trigonal Mo₂SSe₃ (P3m1, No. 156)
functional: GFN1-xTB (tight binding)
remark: doubtful: it relaxed to a cell whose proportions differ from the given one's by over 8%
VRH shear modulus G: 21.35 GPa
VRH-averaged elastic modulus E: 55.60 GPa
stiffness matrix element C11: 131.9 GPa
stiffness matrix element C12: 33.63 GPa
stiffness matrix element C13: 9.80 GPa

trigonal WNb₂Ta₃C₆ (P3m1, No. 156)
functional: PET-OMat-S (machine-learned potential)
VRH shear modulus G: 171.8 GPa
VRH-averaged elastic modulus E: 436.4 GPa
stiffness matrix element C11: 533.0 GPa
stiffness matrix element C12: 191.7 GPa
stiffness matrix element C13: 226.9 GPa
stiffness matrix element C33: 494.6 GPa